monoclinic zirconia (space group P2₁/c), vacancy-carbon pair (V(O)–C(O)), charge +1, spin 1/2, on the O site with 4 Zr at a mean 2.21 Å and the O site with 3 Zr at a mean 2.09 Å, about C1 symmetry, nucleus: Zr with 6 O at 2.06 to 2.32 Å and 1 C at 2.39 Å, 2.39 Å from the atom with the most spin / r²SCAN on HSE06 geometries (remark: this charge is never the stable one; the isotropic part is numerically unsure by about 3 MHz; the isotropic part lacks core polarization; in a test radical the isotropic part was over 25% off the all-electron value) / isotropic ⁹¹Zr hyperfine coupling a: -14.8 MHz